{"formula": "MnPt2Zn", "sg": "P4/mmm", "xc": "DFT (r2SCAN)", "Mn-projected spin moment magnitude from a calculation with spin-orbit coupling [Bohr magnetons]": 4.06}